formula, system, method, remark, scatter (1σ) of the core-level O 1s binding-energy shift (over 32 sites) [eV]
low-density a-InGaZnO4 (ρ = 5.24 g/cm³), O atom (of those within 4 Å) whose 1s level changes most at interstitial H (charge -1), HSE06 ΔSCF on r2SCAN geometries, not checked against measurements; a learned potential made the glass; some sites aren't minima in HSE06; some sites include a lasting rearrangement of the glass; most sites probably have a lower form, 0.46